DFT results

| Formula | Space group | System | Method | Remark | Result |
|---|---|---|---|---|---|
| 4H-SiC | P63mc, #186 | O_i diffusion, q = 0 | r2SCAN | - | migration barrier in the (0 0 1) plane 2.87 eV; Em (3D, upper bound) 2.98 eV |
| La2O3 | P-3m1 | Mo migration by the interstitial mechanism, hexagonal, charge +2 | HSE06 | The lowest form's or the saddle's largest moves, in the smaller cell and then in HSE06, add up to over 0.8 Å, so HSE06's value is less sure; If the spin changes on the way, to 2 unpaired electrons, the barrier in r2SCAN could be as low as 2.43 eV; If the spin changes on the way, to 2 unpaired electrons, the barrier in HSE06 could be as low as 2.43 eV | migration barrier in the (0 0 1) plane 2.81 eV |
| gallium arsenide (GaAs) | - | B_i diffusion, q = +1 | r2SCAN | - | barrier to long-range migration in 3D 0.74 eV |
| barium yttrium oxide (BaY2O4) | Pnma, #62 | Ba vacancy diffusion, ion charge: 2, path: the easiest | r2SCAN on a learned potential's paths | - | migration barrier 0.80 eV |
| zinc telluride (ZnTe) | - | He_i diffusion, q = 0 | HSE06 | this method missed its lab check | barrier to long-range migration in 3D 0.57 eV |
| rock-salt BaO | - | Ba vacancy diffusion, ion charge: 2, path: the easiest | r2SCAN on a learned potential's paths | - | migration barrier 1.35 eV |
| α-quartz GeO2 | - | Cl_i diffusion, q = +1 | HSE06 | this method missed its lab check | barrier height for migration in the [0 0 1] direction 0.89 eV |
| rhombohedral YOF | R-3m, #166 | vacancy-mediated Ga diffusion on the Y sublattice, q = -3 | HSE06 | - | migration barrier in the (0 0 1) plane 3.06 eV; energy at the top of the highest solute-atom jump 2.51 eV |